Computed values

Task: estimate the HSE06-D3(BJ)//r2SCAN+rVV10 result for the reaction H(g) + Cl* → HCl(g) (abstraction by a radical) at a surface Si atom on biaxially strained Cl-covered Si(001)-(2×1), ε = −3.0% (slab model with a 2.22 nm² lateral cell) (remark: r2SCAN+rVV10 missed its lab check on barriers).
Answer: transition-state energy relative to the adsorbed state 0.37 eV, apparent activation energy (TS relative to the separated reactants) 0.35 eV, reverse activation barrier measured from the adsorbed final state 0.92 eV and energetic span of the reaction path, desorption included (largest rise from any state to a later one) 0.37 eV

Task: estimate the HSE06-D3(BJ)//r2SCAN+rVV10 result for the etch step *Ga + *OH + HF(g) + HF(g) → *Ga-F + HF(g) + H2O(g) (HF turning OH into H2O, with a second HF as the proton's relay) on GaAs(110), with one OH on each top Ga and one H on each top As (periodic surface cell, 1.35 nm² in area) (remark: not checked against measurements; the surface is metastable, as it has a lower form).
Answer: ΔE‡ relative to the adsorbed state 0.19 eV, energy of the transition state relative to the isolated reactants -1.18 eV, reverse reaction barrier with the products still adsorbed 0.23 eV and effective barrier including desorption, defined as the largest rise from any state to a later state 1.07 eV

Q: What does optB88-vdW//r2SCAN+rVV10 give for the reaction MoCl5 → MoCl5* (between the inhibitors) at a full inhibitor layer of butanethiol (bound by BuSH → C4H9S* + ½ H2; 6.1 per nm²), less one molecule per cell, on clean Cu(111) (1.48 nm² of surface per supercell) (remark: not checked against measurements; the adsorbed precursor is ionized, so this holds only at about one per cell; the top may be a constrained point on the way into the layer)?
A: The ΔE‡ (from the adsorbed state) is 0.52 eV.

Q: What does rev-vdW-DF2//r2SCAN+rVV10 give for the reaction O-H* + ZrCp(NMe2)3 → O-Zr(NMe2)3* + CpH (ZrCp(NMe2)3 = (cyclopentadienyl)tris(dimethylamido)zirconium) on amorphous SiO2 with 4.1 OH per nm² (1.45 nm² cell) (remark: r2SCAN+rVV10 missed its lab check on barriers; a lower path may exist; one patch of a glass that a learned potential made; the saddle may be that of another motion; the slab has a lower form)?
A: The ΔE‡ (from the adsorbed state) is 1.41 eV and the apparent barrier (transition state vs. separated reactants) is 0.19 eV.